NaBaSnNbO<sub>6</sub> (F-43m, cubic)
functional: MACE-MPA-0 (machine-learned potential)
Hill shear modulus: 85.86 GPa
E<sub>Hill</sub>: 215.4 GPa
elastic constant C<sub>11</sub>: 279.0 GPa
elastic constant C<sub>12</sub>: 79.67 GPa
elastic constant C<sub>44</sub>: 77.72 GPa
Voigt-Reuss-Hill Poisson ratio ν<sub>VRH</sub>: 0.254